Simulation summary

ZrPt2Ga in P42/mmc; SevenNet-0 (machine-learned potential); c44: 27.54 GPa; VRH Poisson's ratio: 0.424; longitudinal sound speed in the polycrystalline material: 4.046 km s⁻¹; transverse elastic wave velocity in the polycrystal: 1.466 km s⁻¹; Debye temperature Θ_D from the average sound velocity: 192.6 K
VCr₅Sn₂ in P4̄m2; MACE-MPA-0 (machine-learned potential); c44: 18.95 GPa; VRH Poisson's ratio: 0.398; longitudinal sound speed in the polycrystalline material: 4.852 km s⁻¹; transverse elastic wave velocity in the polycrystal: 1.998 km s⁻¹; Debye temperature Θ_D from the average sound velocity: 278.9 K
Nb2Sn in I4/mmm; PET-MAD-S 1.6 (machine-learned potential); c44: 69.83 GPa; VRH Poisson's ratio: 0.305; longitudinal sound speed in the polycrystalline material: 5.199 km s⁻¹; transverse elastic wave velocity in the polycrystal: 2.753 km s⁻¹; Debye temperature Θ_D from the average sound velocity: 341.1 K
ordered Cd₀.₈₇₅Hg₀.₁₂₅Se₀.₁₂₅Te₀.₈₇₅ in R3m; SevenNet-0 (machine-learned potential); c44: 8.71 GPa; VRH Poisson's ratio: 0.369; longitudinal sound speed in the polycrystalline material: 2.914 km s⁻¹; transverse elastic wave velocity in the polycrystal: 1.328 km s⁻¹; Debye temperature Θ_D from the average sound velocity: 135.4 K
Ta7Cr6 in R-3m; MACE-MPA-0 (machine-learned potential); c44: 51.49 GPa; VRH Poisson's ratio: 0.377; longitudinal sound speed in the polycrystalline material: 4.706 km s⁻¹; transverse elastic wave velocity in the polycrystal: 2.089 km s⁻¹; Debye temperature Θ_D from the average sound velocity: 283.0 K
TaAu₆Sb in P4/mmm, with the lattice vectors of TaPd₆Sb; MACE-MPA-0 (machine-learned potential); c44: 45.19 GPa; VRH Poisson's ratio: 0.442; longitudinal sound speed in the polycrystalline material: 4.216 km s⁻¹; transverse elastic wave velocity in the polycrystal: 1.356 km s⁻¹; Debye temperature Θ_D from the average sound velocity: 181.4 K
rock-salt scandium monoantimonide; DFT-PBEsol; c44: 23.96 GPa; VRH Poisson's ratio: 0.275; longitudinal sound speed in the polycrystalline material: 4.667 km s⁻¹; transverse elastic wave velocity in the polycrystal: 2.601 km s⁻¹; Debye temperature Θ_D from the average sound velocity: 296.8 K
V₄GaC₂As in P6̄m2; PET-OMat-S (machine-learned potential); c44: 151.2 GPa; VRH Poisson's ratio: 0.230; longitudinal sound speed in the polycrystalline material: 7.105 km s⁻¹; transverse elastic wave velocity in the polycrystal: 4.210 km s⁻¹; Debye temperature Θ_D from the average sound velocity: 605.8 K
Ni₅Pt₃ in I4̄m2; EAM (force field); c44: 88.32 GPa; VRH Poisson's ratio: 0.368; longitudinal sound speed in the polycrystalline material: 4.337 km s⁻¹; transverse elastic wave velocity in the polycrystal: 1.983 km s⁻¹; Debye temperature Θ_D from the average sound velocity: 290.5 K
Ba₂CoAgN in P4/mmm; PET-OMat-S (machine-learned potential); c44: 18.86 GPa; VRH Poisson's ratio: 0.301; longitudinal sound speed in the polycrystalline material: 3.838 km s⁻¹; transverse elastic wave velocity in the polycrystal: 2.046 km s⁻¹; Debye temperature Θ_D from the average sound velocity: 234.4 K
Pd₆Cu in R3̄; PET-MAD-S 1.6 (machine-learned potential); c44: 36.48 GPa; VRH Poisson's ratio: 0.382; longitudinal sound speed in the polycrystalline material: 4.455 km s⁻¹; transverse elastic wave velocity in the polycrystal: 1.947 km s⁻¹; Debye temperature Θ_D from the average sound velocity: 268.3 K
TiRuIr₂ in P4/mmm; MACE-MPA-0 (machine-learned potential); c44: 169.8 GPa; VRH Poisson's ratio: 0.280; longitudinal sound speed in the polycrystalline material: 5.615 km s⁻¹; transverse elastic wave velocity in the polycrystal: 3.103 km s⁻¹; Debye temperature Θ_D from the average sound velocity: 421.9 K
Fe₃Si₂ in R3̄m; MACE-MPA-0 (machine-learned potential); c44: 65.95 GPa; VRH Poisson's ratio: 0.280; longitudinal sound speed in the polycrystalline material: 6.333 km s⁻¹; transverse elastic wave velocity in the polycrystal: 3.503 km s⁻¹; Debye temperature Θ_D from the average sound velocity: 503.0 K
Al₄NPAs₂ in P4̄m2; MACE-MPA-0 (machine-learned potential) (remark: doubtful: it relaxed to a cell whose proportions differ from the given one's by over 8%); c44: 44.36 GPa; VRH Poisson's ratio: 0.346; theoretical Vickers hardness (H_v, empirical model): 4.902 GPa; longitudinal sound speed in the polycrystalline material: 6.429 km s⁻¹; transverse elastic wave velocity in the polycrystal: 3.116 km s⁻¹; Debye temperature Θ_D from the average sound velocity: 392.1 K
ZrPo in P6₃/mmc; DFT-PBEsol; c44: 69.96 GPa; VRH Poisson's ratio: 0.251; longitudinal sound speed in the polycrystalline material: 3.981 km s⁻¹; transverse elastic wave velocity in the polycrystal: 2.295 km s⁻¹; Debye temperature Θ_D from the average sound velocity: 258.0 K
Pt₆Se in R3̄m; GFN1-xTB (tight binding); c44: 17.60 GPa; VRH Poisson's ratio: 0.443; longitudinal sound speed in the polycrystalline material: 3.433 km s⁻¹; transverse elastic wave velocity in the polycrystal: 1.096 km s⁻¹; Debye temperature Θ_D from the average sound velocity: 143.8 K